Calculated properties

According to HSE06 hybrid DFT, Cl_Te (next to 1 Hg and 3 Zn) in BeHg3Zn2Te6 in Cm (1 out of 18) (remark: doubtful) has a substitution energy of 0.64 eV. At the DFT (PBEsol) level, Ta2Co3Al3 in P-4m2 shows an a of 3.728 Å and a length of lattice vector c of 7.741 Å. According to HSE06 hybrid DFT, a KIrSe2(11-20) slab in R-3m (film thickness 7.7 Å) (remark: doubtful: it includes the strain energy of another functional's geometry) has an E_surf of 0.78 J/m². At the r2SCAN meta-GGA level, Cu_Ti⁰ in TiPtAuCu in I-4m2 (32-site supercell) shows a near-Fermi-level density of states (DOS, window half-width ≈ 0.4 eV) of 0.521 states/eV per atom. At the DFT-LDA level, Zr_Hf in Hf2FeIr2CuGa2 in P-4m2 (with 25% zirconium) shows a near-Fermi-level density of states (DOS, window half-width ≈ 0.4 eV) of 0.493 states/eV per atom and a near-EF spin polarization of 20.10 %. At the r2SCAN meta-GGA level, Vac_Rh⁰ in layered LiRhO2 in R-3m (28 atoms per supercell, pure elements as reference) shows a defect formation enthalpy ΔHf of 1.38 eV. At the rev-vdW-DF2 level, TiGeTe6 in C2/m shows a conduction-band effective mass of 0.13 m0. According to vdW-DF2, Mg3TlInGa3 in C2 has a near-Fermi-level density of states (DOS, window half-width ≈ 0.4 eV) of 0.394 states/eV per atom. According to vdW-DF-cx, the (010) surface of SrLaCuTe3 in P21/m (8.7 Å film) has an E_vac − E_CBM of 3.40 eV. According to r²SCAN+rVV10, Rb2PdH4 in I4/mmm (remark: doubtful) has a hole conductivity effective mass (directional harmonic mean) of 7.405 m0. At the HISS level, Cr2Pd4AgAu in I4/mmm shows a V/N of 15.9 Å³ per atom. At the DFT (PBEsol) level, Vac_Hf⁰ (site 1 of 2) in Hf4AlC2Te in P-6m2 (32-site supercell) shows a near-Fermi-level density of states (DOS, window half-width ≈ 0.4 eV) of 0.317 states/eV per atom. According to MS0, Vac_N⁰ (site 3 of 4) in SrMg3SnN4 in Cm (27 atoms per supercell, pure elements as reference) (remark: doubtful: it includes the strain energy of another functional's geometry) has a defect formation enthalpy ΔHf of 2.97 eV. At the PET-MAD-S 1.6 (machine-learned potential) level, a lutetium oxyselenide(11-20) slab in P-3m1 (film thickness 5.6 Å) shows an E_surf of 1.33 J/m². At the r2SCAN meta-GGA level, a (110)-oriented slab of Sr2CaMg3 (slab thickness of about 9 Å, indexed in the ordered cell, Ca atoms nearest the surface replaced with Ba) shows an E_vac − EF of 2.75 eV. At the DFT (PBEsol) level, a tetragonal rutile vanadium(IV) oxide(101) slab (film thickness 7.2 Å) shows a near-Fermi-level density of states (DOS, window half-width ≈ 0.2 eV) of 0.322 states/eV per atom, a near-EF spin polarization of 75.23 % and a max. atomic spin moment ms of 1.313 Bohr magnetons. At the HISS level, a PbSnSe2(11-20) slab in R-3m (film thickness 6.4 Å) shows a calculated band gap of 0.00 eV. According to HSE06 hybrid DFT, the (110) surface of Ti2WNi in P4/mmm (4.4 Å film) has an E_vac − EF of 4.30 eV. At the r2SCAN meta-GGA level, a CrPd8(100) slab in I4/mmm (film thickness 8.2 Å) (remark: not the ground state) shows an E_surf of 1.85 J/m². At the PET-OMAD-S (machine-learned potential) level, Sc4GaAlN2 in P-6m2 shows a ΔEf of -1.29 eV atom⁻¹. At the PBEsol+DMFT level, NaVF4 in P21/c shows a highest long-lived on-site d-electron moment in the paramagnetic (PM) phase of 1.965 Bohr magnetons and a maximum short-time (τ = 0) d-shell moment of 2.083 Bohr magnetons. At the DFT (PBEsol) level, Vac_Fe⁰ in HfRu2FeC in P4/mmm (30-site supercell) shows a near-Fermi-level density of states (DOS, window half-width ≈ 0.4 eV) of 0.576 states/eV per atom, a near-EF spin polarization of -6.13 %, a M_tot per cell of 1.011 Bohr magnetons and a max. atomic spin moment ms of 0.624 Bohr magnetons. At the DFT (PBEsol) level, Mg_In (next to 3 As, 2 In and 1 Sb) in In3AsSb2 in P1 (1 out of 18) shows an a of 4.320 Å, a cell parameter along the b axis of 4.323 Å, a length of lattice vector c of 8.499 Å, an average of the 6 shortest interatomic distances from the doping site of 2.928 Å and a lattice volume change on a per-atom basis of 0.168 %. At the TM level, a Sn2Ge3SeTe4(100) slab in Imm2 (film thickness 8.4 Å) (remark: doubtful: it includes the strain energy of another functional's geometry) shows an E_surf of 0.34 J/m². According to HSEsol, Ni_Fe in monoclinic iron(III) arsenate in P21/c (1 out of 8) (remark: not the ground state; doubtful: a missing or small moment may come from starting with too little spin, or none) has a M_tot per cell of 36 Bohr magnetons. According to r2SCAN meta-GGA, Ge_Tl in TlGaF6 in R-3 (1 out of 4) has an a of 5.096 Å, a length of lattice vector c of 14.11 Å, an average of the 6 shortest interatomic distances from the doping site of 1.820 Å and a lattice volume change on a per-atom basis of -0.766 %. According to DFT-LDA, Vac_Ti⁰ (site 2 of 2) in TiSnS2Se2 in P3m1 (48 atoms per supercell, pure elements as reference) (remark: doubtful: it includes the strain energy of another functional's geometry) has a defect formation enthalpy ΔHf of 5.23 eV. According to HSE06 hybrid DFT, a CaRhSb2(11-20) slab in R3m (film thickness 6.4 Å) has a calculated band gap of 0.00 eV. At the DFT-LDA level, an AuAgIn(110) slab in I4mm (film thickness 10.1 Å) (remark: doubtful: it includes the strain energy of another functional's geometry) shows an E_surf of 0.73 J/m². According to HSE06 hybrid DFT, Mn9SiGe2 in P-3m1 (remark: doubtful: the cell isn't fully relaxed) has a calculated band gap of 0.00 eV. According to DFT (PBEsol), a trizirconium tetranitride(11-20) slab in R-3m (film thickness 5.1 Å) has an ionization potential of 3.17 eV. At the optPBE-vdW level, a RbZnP(11-20) slab in P63/mmc (film thickness 10.1 Å) (remark: doubtful: it includes the strain energy of another functional's geometry) shows an E_surf of 0.50 J/m².